We ran optB86b-vdW on 4L-MoS$_2$ (AbA/CaC/AcA/CaC) (site order: bottom to top, uppercase = anion) (remark: not checked against measurements) and found that its VBM relative to the vacuum level above is -5.531 eV and its conduction band edge with respect to the vacuum level above the slab is -4.517 eV. We ran LDA on an antiparallel bilayer of boron phosphide on WS2 in AbA Ba stacking (stacking sequence read from the bottom up, capital letters denote anions, lattice-matched by strain) (remark: not checked against measurements) and found that its VBM relative to the vacuum level above is -5.303 eV and its conduction band edge with respect to the vacuum level above the slab is -4.479 eV. When a bilayer of WSSe (S-W-Se from the bottom) on MoSSe (S-Mo-Se from the bottom) in AbA CbC stacking (sites lettered from the bottom, anions in capitals, strained to a common lattice) is calculated with LDA (remark: not checked against measurements), the VBM relative to the vacuum level above is -4.766 eV and the conduction band edge with respect to the vacuum level above the slab is -3.598 eV. When bilayer PtS$_2$ with parallel AbC AbC stacking (site order: bottom to top, uppercase = anion) is calculated with LDA (remark: not checked against measurements), the VBM relative to the vacuum level above is -5.577 eV and the conduction band edge with respect to the vacuum level above the slab is -4.954 eV.